Relaxed structures from a DFT study of N on O's site near the interface of amorphous Al2O3 on amorphous InGa3Zn2O8

They can include metastable forms and reference structures, such as a clean host or a free molecule. Learned potentials proposed many of the starting structures, and made any amorphous part.

A periodic cell (Al52Ga30In10NO157Zn20, charge +5), relaxed in HSE06:
270
Lattice="11 0 0 0 11 0 0 0 25.3497" pbc="T T T"
Ga 8.304 3.915 0.225
O 7.86 9.385 0.205
In 2.574 3.844 0.331
O 0.312 9.896 0.286
O 5.528 7.098 0.378
Zn 7.349 0.285 0.553
Zn 3.668 0.662 0.682
Ga 5.559 5.222 0.898
Ga 9.588 9.117 0.914
O 8.883 5.499 1.048
Ga 3.416 7.252 0.981
O 3.696 5.393 1.135
O 5.947 3.238 1.162
In 10.936 6.187 1.204
O 1.515 7.687 1.192
O 9.029 2.861 1.572
Zn 10.973 2.91 1.625
O 0.42 1.033 1.717
O 3.067 2.314 1.66
O 3.312 10.154 1.807
Zn 1.493 9.63 1.88
O 9.009 10.53 2.148
O 6.28 0.408 2.187
O 9.853 7.79 2.303
O 0.653 4.538 2.376
Ga 6.072 2.151 2.608
O 6.001 5.566 2.737
Zn 8.264 6.435 2.673
O 3.964 7.774 2.71
O 7.203 8.045 2.949
Ga 10.335 0.406 3.051
Zn 8.723 3.678 3.226
Ga 2.83 2.063 3.434
Ga 5.62 7.318 3.352
In 7.31 10.035 3.395
Ga 3.899 10.006 3.503
O 0.384 9.847 3.56
O 4.666 2.624 3.842
Zn 4.725 4.645 3.814
Ga 10.664 8.118 3.93
O 7.27 2.501 3.979
O 0.938 6.805 3.974
Ga 1.23 4.91 4.067
O 2.904 0.447 4.216
O 8.751 5.274 4.212
Zn 2.801 7.207 4.236
O 10.001 1.795 4.254
O 5.47 9.833 4.416
O 1.743 3.013 4.545
O 3.103 5.27 4.682
O 3.017 8.961 5
Zn 1.597 10.32 5.041
O 8.482 10.696 5.014
Ga 8.316 1.541 5.194
O 5.22 7.279 5.177
Ga 5.494 2.545 5.536
O 5.932 4.347 5.618
O 9.954 8.079 5.605
Zn 10.781 2.896 5.718
O 0.509 4.74 5.821
Ga 4.673 8.908 5.955
In 7.883 4.95 6.061
O 6.675 1.342 6.283
In 2.446 3.929 6.447
Zn 4.907 5.891 6.402
O 8.817 2.91 6.454
Zn 10.649 6.372 6.479
O 4.034 2.501 6.717
In 8.948 9.544 6.681
O 0.626 10.399 6.667
O 4.506 10.486 7.015
O 6.96 9.189 7.274
O 0.932 2.51 7.4
O 9.076 5.818 7.439
Ga 6.279 10.883 7.389
Zn 1.67 0.73 7.501
O 1.124 7.158 7.464
O 3.63 5.141 7.735
Ga 0.763 8.886 7.738
O 6.241 6.083 7.813
O 4.183 8.079 7.785
O 8.666 0.276 8.149
In 7.914 2.252 8.326
Zn 2.773 6.801 8.268
Ga 4.382 1.917 8.414
O 10.022 8.966 8.449
Ga 3.796 9.798 8.66
O 6.027 1.157 8.786
O 3.049 0.755 8.863
Ga 5.329 4.864 8.939
In 6.102 7.873 8.867
O 1.999 9.428 8.947
Ga 0.201 2.707 9.1
O 6.99 3.948 9.059
Zn 8.634 5.106 9.13
O 9.505 3.238 9.54
O 4.316 3.295 9.636
O 5.32 9.672 9.742
O 0.065 0.947 9.809
O 1.387 3.948 9.818
Ga 9.446 10.992 9.829
Ga 9.439 8.005 9.864
O 7.696 7.566 10.15
Zn 1.703 10.979 10.23
O 5.031 6.164 10.279
O 9.894 6.303 10.427
Zn 6.203 0.212 10.567
Ga 2.833 3.221 10.698
O 8.112 0.967 10.764
O 2.066 6.799 10.775
O 9.828 9.51 11.015
In 0.524 5.341 11.188
O 2.734 9.847 11.38
O 2.291 1.674 11.511
O 6.04 3.804 11.464
Ga 3.722 6.202 11.497
In 9.076 2.628 11.655
Zn 8.12 6.51 11.753
Ga 2.074 8.314 11.951
O 10.95 3.481 12.147
O 3.332 4.444 12.051
O 5.226 0.924 12.179
O 8.236 4.655 12.185
N 5.672 3.301 12.347
Zn 3.454 0.203 12.498
Ga 0.936 1.573 12.814
O 3.549 7.476 12.844
Ga 9.867 9.148 12.848
O 8.324 8.047 13.026
O 0.551 8.287 13.046
O 10.115 1.194 13.055
O 0.636 5.675 13.304
O 7.365 2.592 13.383
O 1.816 0.116 13.629
Ga 6.256 1.117 13.658
Zn 3.258 3.863 13.82
Al 0.244 4.083 13.903
Al 8.079 4.191 13.87
O 1.537 2.833 14.038
Ga 7.178 8.715 14.307
O 6.743 10.486 14.325
Al 0.627 7.062 14.375
O 9.755 9.932 14.51
O 9.639 3.944 14.563
Al 3.776 7.526 14.627
O 7.428 5.576 14.742
Ga 9.772 0.786 14.846
O 4.17 5.696 14.909
O 5.721 7.667 14.979
O 3.412 9.293 15.104
O 5.514 1.518 15.335
O 2.123 6.9 15.252
Al 2.063 10.525 15.255
O 10.226 7.312 15.417
Al 5.81 5.805 15.595
O 3.274 3.492 15.715
O 0.871 4.377 15.807
O 10.752 1.963 15.941
Al 8.61 6.579 15.876
O 8.385 0.479 16.047
Al 1.566 2.553 15.953
Al 2.56 5.28 15.957
O 8.071 8.349 15.993
Al 6.582 0.247 16.129
Al 10.038 9.012 16.097
O 0.742 9.675 16.097
O 2.414 1.005 16.159
Al 4.751 2.746 16.41
Al 9.953 3.677 16.373
O 5.801 4.185 16.505
O 8.197 3.026 16.589
O 5.756 9.829 16.719
Al 4.092 9.352 16.75
O 9.111 5.242 16.871
O 6.866 6.377 17.047
Al 6.364 8.156 16.984
O 4.382 7.674 17.204
Al 7.422 4.469 17.263
Al 8.377 1.549 17.477
O 2.816 5.401 17.679
O 2.942 10.15 17.678
O 6.71 1.112 17.773
O 4.292 1.96 17.933
O 1.602 2.695 17.866
Al 1.216 9.581 17.866
Al 2.715 0.959 18.109
O 10.283 9.092 18.064
O 10.125 3.344 18.178
O 1.543 7.867 18.216
Al 3.127 7.054 18.341
O 0.941 0.253 18.504
Al 1.596 4.391 18.53
O 9.482 0.862 18.595
Al 0.012 1.863 18.632
O 0.299 5.553 18.582
O 6.963 8.396 18.6
O 7.639 4.764 18.997
Al 9.609 4.949 18.963
Al 7.441 6.726 19.038
O 9.187 6.781 19.019
Al 10.938 7.283 18.971
Al 5.6 1.596 19.082
Al 9.603 10.263 19.36
O 4.718 9.131 19.747
Al 6.421 9.633 19.829
O 3.036 0.666 19.918
O 3.603 6.714 19.977
O 6.113 6.346 20.134
O 6.245 2.848 20.161
O 2.113 4.214 20.21
O 8.136 10.026 20.216
O 5.992 0.398 20.294
O 0.562 1.921 20.298
Al 1.222 0.16 20.427
O 1.97 9.47 20.44
Al 6.276 4.608 20.565
O 9.909 4.676 20.691
O 0.278 7.317 20.699
Al 3.63 10.113 20.75
O 10.589 10.383 20.766
Al 5.027 7.625 20.922
Al 3.113 5.436 21.04
Al 1.451 2.964 21.314
O 4.552 4.476 21.433
O 6.464 8.689 21.431
Al 6.815 1.625 21.504
Al 0.176 5.725 21.617
Al 1.741 8.065 21.577
O 3.601 8.429 21.933
Al 7.849 9.624 21.928
O 8.439 2.355 21.952
O 7.323 4.862 22.023
Al 8.977 4.192 22.123
O 1.935 6.232 22.062
O 1.231 0.309 22.237
O 2.796 2.419 22.333
O 0.555 3.976 22.408
O 4.077 10.934 22.413
Al 4.304 3.236 22.643
Al 10.795 10.204 22.566
O 7.157 0.109 22.686
O 5.761 2.29 22.808
O 5.17 6.673 22.792
O 9.277 9.064 22.753
O 9.893 5.929 22.859
Al 2.653 0.773 23.036
O 0.891 8.787 23.051
Al 6.626 5.845 23.325
Al 9.371 7.45 23.543
Al 4.271 8.026 23.505
Al 5.515 10.872 23.452
Al 8.869 1.746 23.567
O 10.171 0.568 23.87
O 9.384 3.583 23.935
O 7.652 7.167 23.924
Al 0.14 3.99 24.079
O 5.508 9.198 24.072
O 4.212 3.467 24.389
O 2.963 7.983 24.65
O 2.247 0.52 24.695
Al 5.845 2.591 24.724
O 6.666 4.635 24.696
O 7.634 1.956 24.832
Al 1.125 8.376 24.79
O 5.294 0.836 24.933
O 0.998 5.169 25.024
O 10.339 7.705 25.002
Al 6.678 8.223 24.992
O 0.695 2.619 25.058
Al 0.543 0.749 25.222

A periodic cell (Al52Ga30In10O158Zn20), relaxed in r2SCAN:
270
Lattice="11 0 0 0 11 0 0 0 25.3497" pbc="T T T"
O 7.876 9.34 0.203
Ga 8.346 3.912 0.29
O 0.307 9.886 0.289
In 2.542 3.857 0.392
Zn 7.54 0.273 0.623
Zn 3.636 0.642 0.672
O 5.617 7.152 0.667
Ga 5.55 5.201 0.93
Ga 9.595 9.069 0.929
Ga 3.426 7.298 1.016
O 3.692 5.428 1.139
O 8.954 5.475 1.129
O 5.837 3.156 1.171
O 1.515 7.704 1.209
In 10.992 6.174 1.256
O 9.002 2.815 1.62
O 3.025 2.265 1.659
Zn 10.951 2.859 1.695
O 3.295 10.083 1.727
O 0.38 0.98 1.761
Zn 1.448 9.679 1.918
O 6.275 0.318 2.119
O 8.995 10.536 2.11
O 0.776 4.462 2.326
O 9.87 7.772 2.334
Ga 6.045 2.054 2.592
O 6.016 5.48 2.766
Zn 8.312 6.368 2.783
O 3.945 7.793 2.759
Ga 10.289 0.36 3.146
O 7.26 7.977 3.062
Zn 8.713 3.599 3.33
Ga 5.631 7.257 3.307
Ga 2.824 1.993 3.439
In 7.293 9.997 3.424
Ga 3.85 9.86 3.45
O 0.372 9.813 3.603
O 4.658 2.5 3.843
O 7.274 2.375 3.936
Zn 4.784 4.533 3.87
O 0.974 6.721 3.876
Ga 10.711 8.05 3.97
O 2.837 0.33 4.122
Ga 1.28 4.816 4.069
O 9.993 1.844 4.264
O 8.714 5.198 4.309
Zn 2.825 7.131 4.329
O 5.433 9.79 4.371
O 1.754 2.943 4.548
O 3.127 5.198 4.639
O 8.655 10.648 4.908
O 2.976 8.917 5.02
O 5.169 7.229 5.127
Zn 1.598 10.318 5.143
Ga 8.305 1.478 5.234
Ga 5.499 2.412 5.551
O 5.918 4.227 5.582
O 10.008 7.946 5.634
Zn 10.691 2.904 5.839
O 0.524 4.69 5.81
Ga 4.668 8.88 5.957
O 6.67 1.141 6.172
In 7.808 4.972 6.235
Zn 4.813 5.827 6.33
O 8.763 2.844 6.496
In 2.429 3.814 6.507
Zn 10.73 6.286 6.626
O 4.048 2.416 6.709
In 9.084 9.524 6.669
O 0.492 10.253 6.671
O 4.561 10.484 6.976
O 7.047 9.118 7.169
O 0.922 2.428 7.4
O 9.18 5.703 7.532
O 1.315 7.041 7.488
Ga 6.338 10.797 7.47
O 6.304 6.012 7.593
O 3.645 5.063 7.662
O 4.207 8.084 7.715
Zn 1.437 0.552 7.757
Ga 0.797 8.724 7.789
O 8.717 0.203 8.069
Ga 4.413 1.922 8.435
In 7.994 2.226 8.478
O 10.043 8.823 8.477
Zn 2.93 6.718 8.582
Ga 3.835 9.809 8.624
O 6.09 1.189 8.745
In 6.163 7.804 8.744
O 3.108 0.745 8.864
Ga 5.401 4.832 8.887
O 1.997 9.545 8.861
O 7.078 4.01 9.05
Ga 0.308 2.744 9.162
Zn 8.742 5.129 9.333
O 9.595 3.207 9.529
O 0.188 0.854 9.619
O 4.449 3.308 9.645
O 5.492 9.721 9.566
O 1.569 3.954 9.729
O 4.737 6.359 9.78
Ga 9.532 10.907 9.757
Ga 9.426 7.854 9.929
O 7.705 7.221 10.06
Zn 1.856 0.098 10.341
O 10.147 6.238 10.301
Zn 6.263 0.263 10.589
O 8.197 0.989 10.573
O 2.22 6.963 10.676
Ga 3 3.329 10.779
O 9.733 9.442 10.962
In 0.806 5.418 11.169
O 2.936 9.871 11.287
O 2.421 1.736 11.495
Ga 4.07 6.405 11.528
In 9.141 2.573 11.686
Zn 7.473 6.293 11.889
Ga 2.12 8.405 11.923
O 0.012 3.549 11.963
O 3.259 4.684 11.983
O 5.377 0.911 12.171
O 8.223 4.449 12.181
O 5.658 6.084 12.402
Zn 3.673 0.188 12.521
O 10.362 1.062 12.792
Ga 1.119 1.585 12.845
Ga 9.796 9.101 12.798
O 3.471 7.611 12.914
O 8.246 7.997 12.972
O 0.559 8.357 12.992
Zn 4.747 4.549 13.272
O 0.583 5.716 13.29
O 2.013 0.091 13.541
Ga 6.275 1.522 13.667
O 8.13 2.02 13.696
Al 0.096 4.091 13.668
O 6.121 3.427 13.775
Al 7.859 4.001 13.871
O 1.302 2.885 14.095
Ga 7.12 8.756 14.226
Al 0.659 7.109 14.324
O 6.634 10.493 14.29
O 9.627 10.015 14.365
Ga 9.511 0.958 14.582
O 9.592 4.09 14.562
Al 3.767 7.539 14.682
O 7.474 5.572 14.813
O 4.216 5.719 14.949
O 5.727 7.703 15.069
O 2.115 6.841 15.241
O 3.354 9.293 15.165
Al 2.033 10.526 15.184
O 10.243 7.403 15.336
O 5.489 1.458 15.4
Al 5.853 5.796 15.615
O 3.205 3.454 15.718
Al 8.709 6.554 15.735
Al 2.606 5.149 15.836
O 10.587 1.947 15.907
Al 1.534 2.564 15.879
Al 6.547 0.167 16.029
O 8.073 8.32 15.964
Al 9.882 9.146 15.972
O 0.644 9.732 16.006
O 8.386 0.299 16.084
O 2.328 0.982 16.109
O 0.829 4.338 16.138
Al 4.698 2.773 16.32
Al 9.983 3.706 16.335
O 5.789 4.18 16.58
O 8.25 3.039 16.719
Al 4.03 9.389 16.804
O 5.697 9.832 16.759
O 9.089 5.307 16.931
Al 6.355 8.169 16.897
O 6.757 6.389 17.151
O 4.249 7.696 17.182
Al 7.404 4.49 17.284
Al 8.36 1.458 17.398
O 2.698 5.383 17.596
Al 1.118 9.658 17.748
O 2.873 10.217 17.712
O 6.725 1.025 17.802
O 4.289 1.965 17.889
O 1.586 2.57 17.863
Al 2.672 1.044 18.042
O 10.184 9.165 18.048
O 10.349 3.52 18.206
Al 1.274 4.394 18.216
Al 2.938 7.021 18.176
O 1.448 7.994 18.212
O 0.828 0.215 18.558
Al 0.004 1.895 18.626
O 0.224 5.772 18.595
O 6.885 8.45 18.567
O 9.432 0.992 18.653
Al 9.574 5.087 18.922
Al 5.61 1.645 19.009
O 7.604 4.802 19.034
Al 7.342 6.767 18.98
Al 10.825 7.455 18.978
O 9.08 6.889 19.114
Al 9.577 10.356 19.342
O 4.653 9.251 19.665
Al 6.388 9.718 19.744
O 3.499 6.759 19.813
O 2.935 0.814 19.893
O 1.937 4.23 20.039
O 6.029 6.386 20.135
O 6.236 2.866 20.158
O 8.079 10.139 20.203
O 5.818 0.437 20.299
O 0.463 1.902 20.329
Al 1.169 0.172 20.437
Al 6.257 4.644 20.535
Al 4.887 7.727 20.638
O 2.074 9.561 20.6
Al 3.678 10.371 20.63
O 9.863 4.727 20.653
O 0.236 7.437 20.717
Al 3.008 5.416 20.807
O 10.557 10.337 20.774
Al 1.406 3.006 21.224
O 4.468 4.53 21.337
O 6.386 8.698 21.347
Al 6.734 1.655 21.518
Al 0.131 5.771 21.531
Al 1.78 8.066 21.566
O 1.888 6.179 21.947
O 3.672 8.143 21.931
Al 7.777 9.619 21.885
O 8.404 2.343 21.972
O 7.311 4.856 22.027
Al 8.986 4.184 22.09
O 1.152 0.354 22.269
O 2.762 2.472 22.3
O 0.462 3.937 22.378
O 4.014 10.906 22.401
Al 4.247 3.359 22.645
Al 10.769 10.184 22.563
O 7.041 0.091 22.656
O 9.213 9.064 22.744
O 5.729 2.416 22.806
O 9.888 5.94 22.84
Al 2.605 0.818 23.021
O 0.891 8.778 23.064
Al 6.69 5.742 23.426
O 5.112 6.347 23.359
Al 9.368 7.451 23.543
Al 4.282 7.84 23.515
Al 5.443 10.758 23.462
Al 8.849 1.761 23.591
O 10.115 0.551 23.915
O 9.358 3.586 23.964
O 7.672 7.116 23.977
Al 0.131 3.983 24.067
O 5.497 9.085 24.058
O 4.164 3.477 24.413
O 2.206 0.543 24.688
Al 5.789 2.537 24.728
O 2.968 7.985 24.664
O 7.598 1.889 24.847
O 6.744 4.581 24.815
Al 1.135 8.375 24.803
O 5.189 0.809 24.86
O 0.994 5.182 24.995
O 10.344 7.688 25.008
Al 6.673 8.169 25.037
O 0.635 2.617 25.094
Al 0.506 0.744 25.241
